Simulation summary

compound, space group, theory, ΔHf [eV/atom]
Ca₂CuRh₃O₈, "Cm, monoclinic", r2SCAN, -1.56